Simulation summary

When Cd4ZnSSe4 [R3m] is calculated with MACE-MPA-0 (machine-learned potential), the VRH shear modulus G is 14.50 GPa, the VRH Young's modulus is 39.20 GPa, the second-order elastic constant C11 is 66.92 GPa, the second-order elastic constant C12 is 32.94 GPa, the second-order elastic constant C13 is 29.50 GPa and the second-order elastic constant C33 is 78.37 GPa.
When TiTaC [P2_1/m] is calculated with SevenNet-0 (machine-learned potential) (remark: doubtful: the cell is unstable against strain in DFT), the VRH shear modulus G is 71.80 GPa, the VRH Young's modulus is 190.6 GPa, the Poisson's ratio from the Hill-averaged bulk and shear moduli is 0.327, the polycrystalline longitudinal elastic wave velocity v_l is 5.352 km s⁻¹, the transverse wave speed c_T in a polycrystalline solid is 2.713 km s⁻¹ and the Θ_D (elastic) is 378.7 K.
We ran PET-OMAD-S (machine-learned potential) on Sc4Sb3As [Pm-3m] and found that its VRH shear modulus G is 38.69 GPa, its VRH Young's modulus is 98.81 GPa, its highest Γ-point phonon frequency of the simulation cell is 238.3 1/cm, its enthalpy of mixing ΔH_mix from the Fm-3m end members ScSb and ScAs is 43.05 meV/atom, its Poisson's ratio from the Hill-averaged bulk and shear moduli is 0.277 and its polycrystalline longitudinal elastic wave velocity v_l is 4.772 km s⁻¹.
We ran MACE-MPA-0 (machine-learned potential) on PbNb2O6 [C2/m] and found that its VRH shear modulus G is 37.51 GPa, its VRH Young's modulus is 98.94 GPa, its Poisson's ratio from the Hill-averaged bulk and shear moduli is 0.319, its polycrystalline longitudinal elastic wave velocity v_l is 4.933 km s⁻¹, its transverse wave speed c_T in a polycrystalline solid is 2.544 km s⁻¹ and its Θ_D (elastic) is 339.6 K. Experiment gives PbNb2O6 (Amm2) a Young's modulus of 40 GPa (poled ceramic) and a longitudinal speed of sound of 3300 m/s (piezoelectric transducer ceramic).
We ran PBEsol on In5Al2As5Bi2 [R3m] and found that its VRH shear modulus G is 22.23 GPa, its VRH Young's modulus is 58.24 GPa, its second-order elastic constant C11 is 84.87 GPa, its second-order elastic constant C12 is 36.84 GPa, its second-order elastic constant C13 is 30.91 GPa and its second-order elastic constant C33 is 92.29 GPa.
When HgMn3SeTe3 [P3m1] is calculated with PET-OMat-S (machine-learned potential) (remark: not the ground state), the VRH shear modulus G is 11.32 GPa, the VRH Young's modulus is 30.75 GPa, the second-order elastic constant C11 is 51.19 GPa, the second-order elastic constant C12 is 29.84 GPa, the second-order elastic constant C13 is 27.27 GPa and the second-order elastic constant C33 is 53.25 GPa.
We ran PBEsol on Pb2Sn2SeTe3 [R-3m] and found that its VRH shear modulus G is 29.02 GPa, its VRH Young's modulus is 72.32 GPa, its second-order elastic constant C11 is 84.75 GPa, its second-order elastic constant C12 is 21.47 GPa, its second-order elastic constant C13 is 36.70 GPa and its second-order elastic constant C33 is 68.36 GPa.
When HfRuAl2 [F-43m] is calculated with PET-MAD-S 1.6 (machine-learned potential), the VRH shear modulus G is 25.24 GPa, the VRH Young's modulus is 71.91 GPa, the second-order elastic constant C11 is 160.9 GPa, the second-order elastic constant C12 is 158.2 GPa, the second-order elastic constant C44 is 77.68 GPa and the Poisson's ratio from the Hill-averaged bulk and shear moduli is 0.425.
When Ni2Cu2InSn [I4mm] is calculated with MACE-MPA-0 (machine-learned potential), the VRH shear modulus G is 31.64 GPa, the VRH Young's modulus is 85.89 GPa, the second-order elastic constant C11 is 117.4 GPa, the second-order elastic constant C12 is 85.42 GPa, the second-order elastic constant C13 is 87.03 GPa and the second-order elastic constant C33 is 161.7 GPa.
We ran PET-OMAD-S (machine-learned potential) on BeZn5S3Te3 [P3m1] and found that its VRH shear modulus G is 26.45 GPa, its VRH Young's modulus is 69.17 GPa, its second-order elastic constant C11 is 101.0 GPa, its second-order elastic constant C12 is 41.95 GPa, its second-order elastic constant C13 is 31.59 GPa and its second-order elastic constant C33 is 127.8 GPa.
We ran GFN1-xTB (tight binding) on SnCSi6 [Pmm2] and found that its VRH shear modulus G is 41.90 GPa, its VRH Young's modulus is 109.4 GPa, its highest Γ-point phonon frequency of the simulation cell is 522.1 1/cm, its enthalpy of mixing ΔH_mix from the Pmmn end members SnSi3 and CSi3 is 89.86 meV/atom, its Poisson's ratio from the Hill-averaged bulk and shear moduli is 0.305 and its H_V (empirical estimate) is 6.328 GPa.
We ran PET-MAD-S 1.6 (machine-learned potential) on Cs3RbAu2AsP [Pm] and found that its VRH shear modulus G is 6.41 GPa, its VRH Young's modulus is 17.19 GPa, its Poisson's ratio from the Hill-averaged bulk and shear moduli is 0.341, its polycrystalline longitudinal elastic wave velocity v_l is 2.141 km s⁻¹, its transverse wave speed c_T in a polycrystalline solid is 1.051 km s⁻¹ and its Θ_D (elastic) is 107.2 K.
We ran PBEsol on Lu2VAsO8 [I-4m2] and found that its VRH shear modulus G is 59.03 GPa, its VRH Young's modulus is 156.1 GPa, its second-order elastic constant C11 is 262.3 GPa, its second-order elastic constant C12 is 49.33 GPa, its second-order elastic constant C13 is 96.24 GPa and its second-order elastic constant C33 is 330.2 GPa.
When Ti2RhCuAl2 [P-6m2] is calculated with MACE-MPA-0 (machine-learned potential), the VRH shear modulus G is 51.82 GPa, the VRH Young's modulus is 138.4 GPa, the second-order elastic constant C11 is 260.4 GPa, the second-order elastic constant C12 is 118.3 GPa, the second-order elastic constant C13 is 93.57 GPa and the second-order elastic constant C33 is 167.6 GPa.
When K2CaBr4 [C2/m] is calculated with PBEsol, the VRH shear modulus G is 8.23 GPa, the VRH Young's modulus is 20.74 GPa, the Poisson's ratio from the Hill-averaged bulk and shear moduli is 0.259, the polycrystalline longitudinal elastic wave velocity v_l is 2.828 km s⁻¹, the transverse wave speed c_T in a polycrystalline solid is 1.613 km s⁻¹ and the Θ_D (elastic) is 166.7 K.
When MgZnSn2As4 [Pc] is calculated with PBEsol, the VRH shear modulus G is 25.29 GPa, the VRH Young's modulus is 65.84 GPa, the Poisson's ratio from the Hill-averaged bulk and shear moduli is 0.302, the polycrystalline longitudinal elastic wave velocity v_l is 4.239 km s⁻¹ and the transverse wave speed c_T in a polycrystalline solid is 2.259 km s⁻¹.